Computed values

According to PBEsol at r2SCAN's lattice, a defect pair of Ti at the Zr position and N at the O position in baddeleyite (ZrO2) (charge +3, at a 3-fold site of O, C1 symmetry, local vibrational mode: the only one) (remark: its lab check passed, but had no case like this) has a harmonic vibrational wavenumber of 925 cm⁻¹.
According to rev-vdW-DF2, the band of the antisymmetric deformation of CH3 bonded to C (mixed with the scissor of CH2 bonded to two C; 2 modes per cell) at the reacting site after the step O-H* + Si(nPr)Cl3 → O-Si(nPr)Cl2* + HCl on hydroxylated monoclinic HfO2(-111), with 2.3 terminal OH and 2.3 bridging OH per nm² (1.3 nm² cell) (remark: such values missed their lab check in r2SCAN+rVV10; the product may have lower forms) has an intensity-weighted band centre (harmonic) of 1445 cm⁻¹.
According to r2SCAN meta-GGA, a defect pair of F at an interstitial site and F at an interstitial site in Ge-I (at the measured lattice, charge 0, C2h symmetry, local vibrational mode: the 4th highest of 4, mostly of atoms other than the defect's F and F) (remark: the cell may be too small) has a harmonic vibrational wavenumber of 306 cm⁻¹.
According to rev-vdW-DF2, the band of the torsion of OH bonded to Ga (one mode per cell) at the reacting site after the step O-H* + SiMe3(NMe2) → O-SiMe3* + HNMe2 on GaAs(110) surface with each top-layer Ga capped by one OH and each top-layer As by one H (1.4 nm² supercell) (remark: the product may have lower forms) has an ω_harm of 387 cm⁻¹.
According to r2SCAN+rVV10, the band of the Ga-O stretch of OH bonded to Ga (one mode per cell) at the reacting site before the step O-Si(SiCl3)Cl2* + H2O → O-Si(SiCl3)Cl(OH)* + HCl (earlier: Si2Cl6 binds at O-H and loses Cl as HCl; SiCl3 = trichlorosilyl) on amorphous InGaZnO4 with 6.9 OH per nm² (1.2 nm² cell) (remark: such values missed their lab check in r2SCAN+rVV10; one small patch, and a learned potential made the glass) has an ω_harm of 632 cm⁻¹ and a harmonic wavenumber after deuteration (H → D) of 599 cm⁻¹.
At the HSE06 at r2SCAN's lattice level, Si on In's site next to a vacancy of P in zinc-blende InP (space group F-43m) (charge 0, Cs symmetry, local vibrational mode: the 2nd highest of 6) shows a harmonic vibrational frequency (64-site supercell, single k-point) of 376 cm⁻¹.
According to RPBE at r2SCAN's lattice, N on O's site next to interstitial Cu in alpha-Al2O3 (space group R-3c) (charge 0, C1 symmetry, local vibrational mode: the only one) (remark: its lab check passed, but had no case like this; may lie within the host's longitudinal optical band) has a harmonic vibrational wavenumber of 892 cm⁻¹.
At the GGA-PBEsol level, the band of the antisymmetric C-H stretch of CH3 bonded to three Ru (6 modes per cell) at the reacting site after the step AlMe2* → AlMe* + Me* (earlier: AlMe3 monomer dissociates at its bond to Me) on bare Ru(0001) surface (1.0 nm² supercell) (remark: such values missed their lab check in r2SCAN+rVV10; one Me had left the Al atom beforehand, which the equation doesn't show; the product may have lower forms) shows an intensity-weighted band centre (harmonic) of 2710 cm⁻¹.
At the rev-vdW-DF2 level, the band of the bend of SiH bonded to Cl and two Ir (the lower in wavenumber of 2 such; one mode per cell) at the reacting site before the step SiH2Cl* → SiH2* + Cl* (earlier: SiH2Cl2 dissociates at its bond to Cl) on bare Ir(111) surface (1.0 nm² supercell) (remark: such values missed their lab check in r2SCAN+rVV10; one H had left the Si atom beforehand, which the equation doesn't show) shows an ω_harm of 566 cm⁻¹.
According to GGA-PBEsol, the band of the antisymmetric C-H stretch of CH3 bonded to O (6 modes per cell) at the reacting site after the step O-H* + Si(nPr)(OMe)3 → O-Si(OMe)3* + C3H8 on α-cristobalite SiO2(101) with a single-silanol density of 4.9 nm⁻² (1.6 nm² supercell) (remark: such values missed their lab check in r2SCAN+rVV10; the product may have lower forms) has an intensity-weighted band centre (harmonic) of 3035 cm⁻¹.
According to GGA-PBEsol, the band of the C-H stretch of CH3 bonded to N (the 2nd highest in wavenumber of 6 such; 2 modes per cell) at the reacting site after the step Hf(NMe2)4 → Hf(NMe2)3* + NMe2* on uncovered AlN(10-10) (0.9 nm² supercell) (remark: the product may have lower forms) has an intensity-weighted band centre (harmonic) of 3035 cm⁻¹.
At the GGA-PBEsol level, the band of the antisymmetric C-H stretch of CH3 bonded to N (the lower in wavenumber of 2 such; 9 modes per cell) at the reacting site after the step O-H* + Hf(NMe2)4 → O-Hf(NMe2)3* + HNMe2 on (0001) face of beta-Si3N4 carrying 6.0 OH sites and 6.0 NH sites per nm² (1.5 nm² supercell) (remark: such values missed their lab check in r2SCAN+rVV10; the product may have lower forms) shows an intensity-weighted band centre (harmonic) of 2936 cm⁻¹.
According to r2SCAN+rVV10, the band of the in-plane vibration of H bonded to three Mo (mixed with the up-and-down vibration of H bonded to three Mo; 2 modes per cell) at the reacting site after the step OH* → O* + H* (earlier: OH is adsorbed alone) on bare Mo(110) surface (1.1 nm² supercell) (remark: such values missed their lab check in r2SCAN+rVV10; the product may have lower forms) has an intensity-weighted band centre (harmonic) of 810 cm⁻¹ and a harmonic wavenumber after deuteration (H → D) of 573 cm⁻¹.
At the rev-vdW-DF2 level, the band of the skeletal bend at C bonded to three C and N (mixed with the rock of CH3 bonded to C; skeletal bend at Mo bonded to three N and Si; the higher in wavenumber of 2 such; one mode per cell) at the reacting site after the step Si-H* + Mo(NtBu)2(NMe2)2 → Si-Mo(NtBu)2(NMe2)* + HNMe2 on 2×1-reconstructed (100) face of silicon with one hydrogen atom chemisorbed on every dimer atom (1.2 nm² supercell) (remark: the product may have lower forms) shows an ω_harm of 453 cm⁻¹.
According to r2SCAN meta-GGA, S on P's site next to interstitial H in zinc-blende GaP (space group F-43m) (charge 0, C3v symmetry, local vibrational mode: the 2nd highest of 3 found about its light atoms, a bend or wag of H across its bond to Ga, 2-fold degenerate) has a harmonic vibrational wavenumber of 820 cm⁻¹, a harmonic vibrational frequency (64-site supercell, single k-point) of 804 cm⁻¹ and a harmonic frequency with the defect's H replaced by D of 589 cm⁻¹.
According to r2SCAN meta-GGA, a defect pair of a missing O atom and N at the O position in zincite (ZnO) (charge +1, Cs symmetry, further mode above the host's phonon bands: the only one, largest on an O with 4 Zn as neighbours) has a harmonic vibrational wavenumber of 601 cm⁻¹.